| Crystal | Space group | System | Method | Remark | Result |
|---|---|---|---|---|---|
| Zn3Al4Ga | R-3m | +3.6% [1-100]/[11-20] shear strain | GGA-PBEsol | - | electronic DOS in a window of about ±0.2 eV centered on the Fermi energy 0.344 states/eV per atom; strain-induced change in total energy 1.021 meV atom⁻¹; τ 0.640 GPa |
| Ti2W2AgCu5 | P4mm | - | GGA-PBEsol | - | electronic DOS in a window of about ±0.2 eV centered on the Fermi energy 0.543 states/eV per atom; spin polarization ratio near the Fermi energy -2.57 %; largest atomic spin magnetic moment 0.183 μB |
| Hf5Os4Co | P4/mmm | +3% (001) biaxial strain | r²SCAN | doubtful | electronic DOS in a window of about ±0.2 eV centered on the Fermi energy 0.300 states/eV per atom |
| Heusler Ni2CuSn | - | - | r2SCAN+SOC | - | electronic DOS in a window of about ±0.2 eV centered on the Fermi energy 0.521 states/eV per atom; Fermi-surface average of vF 6.431 10⁵ m/s |
| CaPdSn2 | Cmcm | at a pressure of 6 GPa | GGA-PBEsol | - | electronic DOS in a window of about ±0.2 eV centered on the Fermi energy 0.320 states/eV per atom |
| InGa2AlP2N2 | P2 | +1% uniaxial strain parallel to [010] | r²SCAN | - | electronic DOS in a window of about ±0.2 eV centered on the Fermi energy 0.053 states/eV per atom; strain-induced change in total energy 0.502 meV atom⁻¹; σ (uniaxial, tension positive) 0.999 GPa |
| NbMoRuCo | F-43m | +2.4% uniaxial strain parallel to [111] | r²SCAN | - | electronic DOS in a window of about ±0.2 eV centered on the Fermi energy 0.904 states/eV per atom; Fermi-surface average of vF 3.135 10⁵ m/s; spin polarization ratio near the Fermi energy 5.60 %; largest atomic spin magnetic moment 1.964 μB |
| Sr5Ba | P4/mmm | constrained to the Sr5Ca lattice | HSE | - | electronic DOS in a window of about ±0.2 eV centered on the Fermi energy 0.879 states/eV per atom |
| FeCoAl2 | P4/mmm | - | HLE17 | doubtful | electronic DOS in a window of about ±0.2 eV centered on the Fermi energy 0.584 states/eV per atom; Fermi-surface average of vF 3.416 10⁵ m/s; spin polarization ratio near the Fermi energy -54.38 %; largest atomic spin magnetic moment 1.835 μB |
| BaRu2SiP | I4mm | - | DFT-LDA | - | electronic DOS in a window of about ±0.2 eV centered on the Fermi energy 0.389 states/eV per atom |
| V2RhPd | P4/mmm | - | SCAN+rVV10 | - | electronic DOS in a window of about ±0.2 eV centered on the Fermi energy 0.874 states/eV per atom; Fermi-surface average of vF 3.924 10⁵ m/s |
| Cu7Ag | P-6m2 | +1.5% biaxial strain in the (10-10) plane | PBEsol+D3(BJ) | - | electronic DOS in a window of about ±0.2 eV centered on the Fermi energy 0.346 states/eV per atom |
| B2 CoGa | - | at a pressure of 10 GPa | DFT-LDA | - | electronic DOS in a window of about ±0.2 eV centered on the Fermi energy 0.664 states/eV per atom; Fermi-surface average of vF 2.799 10⁵ m/s |
| ZrNi2P2 | I4/mmm | - | DFT-LDA | - | electronic DOS in a window of about ±0.2 eV centered on the Fermi energy 0.352 states/eV per atom |
| TaMo2Se6 | Cm | -2.4% biaxial strain in the (001) plane | r2SCAN+D3(BJ) | - | electronic DOS in a window of about ±0.2 eV centered on the Fermi energy 0.412 states/eV per atom; strain-induced change in total energy 17.37 meV atom⁻¹; average in-plane stress (tensile positive) -5.604 GPa |
| Pt5SnSb | P4/mmm | at a pressure of 6 GPa | BLYP | - | electronic DOS in a window of about ±0.2 eV centered on the Fermi energy 0.416 states/eV per atom |